First-principles data

Q: What does r2SCAN give for monoclinic Pb2CdSnSe4 (#10)?
A: The volume is 27.2 Å³ per atom.